DFT-PBE predicts that TiPt2NiSi4 (Pm) (+1.6% biaxial strain in the (010) plane) has a distance from nickel to the furthest atom in its first coordination sphere of 2.954 Å and a strain component in the direction normal to (010) of -2.238 %.